DFT results

Task: estimate the r²SCAN+rVV10 result for MnPS₃ (R3̄).
Answer: valence-band separation Ev1 − Ev2 within the VBM spin channel 0.00 eV

Task: estimate the r2SCAN result for B₂GaRu₅Ti₂ (P4/mbm).
Answer: EFG Vzz (Ti) -1.67 ×10²¹ V/m², ηQ(Ti) 0.54, magnitude of CQ(Ti) 10.0 MHz, highest ν_NQR(Ti) 2.08 MHz, EFG Vzz (Ga) 2.96 ×10²¹ V/m² and ηQ(Ga) 0.00

Q: What does r2SCAN give for BaCu₂Ga₅ (Immm)?
A: The C44 is 37.4 GPa, the C55 is 28.9 GPa and the C66 is 55.7 GPa.

Q: What does r2SCAN give for Ag₄LaMg (F4̄3m)?
A: The L* is 82, the redness (a*) is 1, the colour coordinate b* is 5 and the chroma (C*ab) is 5.

Q: What does r2SCAN give for CaCo2AsN (Cmcm)?
A: The magnitude of CQ(Co) is 32.5 MHz, the highest ν_NQR(Co) is 6.97 MHz, the EFG Vzz (As) is -0.85 ×10²¹ V/m², the ηQ(As) is 0.86, the magnitude of CQ(As) is 6.43 MHz and the highest ν_NQR(As) is 3.59 MHz.

Task: estimate the r2SCAN result for Br₂H₂O₂PbSr (Cm).
Answer: average QTAIM atomic volume of Sr 18.2 Å³, average QTAIM atomic volume of Pb 24.2 Å³, average QTAIM atomic volume of O 16.3 Å³, average QTAIM atomic volume of H 3.0 Å³ and average QTAIM atomic volume of Br 37.7 Å³

Task: estimate the r²SCAN+U result for FeLi₄NbO₆ (C2).
Answer: conduction-band effective mass along b 9.3 m0, electron mass parallel to the a-axis 17 m0 and effective mass of electrons along the ab-plane normal 21 m0

Q: What does r²SCAN+rVV10 give for Au₄Ba₃P₂ (C2/m)?
A: The modulus of rigidity is 31.5 GPa, the Young's modulus is 81.3 GPa, the Poisson's ratio σ is 0.29, the crystal density is 8.90 g/cm³, the inverse volume compressibility is 62.9 GPa and the universal anisotropy factor AU is 0.17.

Task: estimate the r²SCAN+rVV10 result for BiCuIn4Se8 (R3m).
Answer: nearest-neighbour bond length d(Cu–Se) 2.45 Å, nearest-neighbour bond length d(In–Se) 2.60 Å and nearest-neighbour bond length d(Bi–Se) 2.86 Å

Q: What does r2SCAN give for Ga₂MgPd₂Sc (P3̄m1)?
A: The EFG Vzz (Ga) is 12.4 ×10²¹ V/m², the ηQ(Ga) is 0.00, the magnitude of CQ(Ga) is 51.2 MHz and the highest ν_NQR(Ga) is 25.6 MHz.

Q: What does r2SCAN give for Al₂NiPt₂ZnZr₃ (Amm2)?
A: The L* is 80, the redness (a*) is -1, the colour coordinate b* is 5 and the chroma (C*ab) is 5.

Q: What does r²SCAN+U give for B₂CoCu₂O₆ (P2₁/c)?
A: The ΔEf is -1.74 eV atom⁻¹.

Task: estimate the r2SCAN result for MnRhPt6 (P4/mmm).
Answer: modulus of rigidity 83.8 GPa, Young's modulus 226 GPa, Poisson's ratio σ 0.35, crystal density 18.4 g/cm³, inverse volume compressibility 244 GPa and universal anisotropy factor AU 0.24

Task: estimate the r2SCAN result for BiNb3(PO4)6 (R3).
Answer: average Bader charge of Bi 2.25 e, average Bader charge of Nb 3.02 e, average Bader charge of P 3.91 e and average Bader charge of O -1.45 e

Q: What does r²SCAN+SOC give for Br₆Fr₂RbTl (Fm3̄m)?
A: The valence-band spin splitting Δv is 0.00 meV, the VB spin-splitting coefficient α is 0.00 eV Å, the spin-splitting energy ΔE (CB) is 0.00 meV and the spin-splitting strength α in the conduction band is 0.00 eV Å.

Task: estimate the r2SCAN result for Ru-99 Mossbauer data on B₄Mg₂Ru₅ (Pbam).
Answer: average Mössbauer isomer shift (IS) referenced to ruthenium metal -0.31 mm/s

Task: estimate the r2SCAN result for Au₂Ca₃Sb (P3̄m1).
Answer: imaginary dielectric function ε2 (interband only) at 0.5 eV 35, imaginary dielectric function ε2 (interband only) at 0.75 eV 21, imaginary dielectric function ε2 (interband only) at 1 eV 28, imaginary dielectric function ε2 (interband only) at 1.25 eV 23, imaginary dielectric function ε2 (interband only) at 1.5 eV 23 and imaginary dielectric function ε2 (interband only) at 2 eV 17

Q: What does r²SCAN+rVV10 give for La4AsTe7 (P-4m2)?
A: The ΔEf is -1.60 eV atom⁻¹.

Task: estimate the r²SCAN+rVV10 result for CsGd2CuTe4 (C2/m).
Answer: net spin moment 0.00 μB/atom

Task: estimate the r2SCAN result for Tc8N (P-3m1).
Answer: cell volume per atom 13.3 Å³ per atom

Task: estimate the r2SCAN result for Ge₂IrLaPd (P4/nmm).
Answer: imaginary dielectric function ε2 (interband only) at 3 eV 9.5 and imaginary dielectric function ε2 (interband only) at 5 eV 8.3

Task: estimate the r2SCAN result for MgGa4S7 (Pmn21).
Answer: K0 29 GPa

Task: estimate the r2SCAN result for AlBPt₆Sr₂ (R3̄m) (remark: metallic, and in good metals electrons carry most of the heat).
Answer: ratio of bulk modulus to shear modulus 2.83, speed of longitudinal sound waves 3.98 km/s, vt 1.95 km/s, average acoustic velocity 2.19 km/s, ΘD 247 K and minimum lattice thermal conductivity 0.63 W/mK

Q: What does r2SCAN give for ErAc2ScO6 (P21/c)?
A: The cell volume per atom is 14.8 Å³ per atom.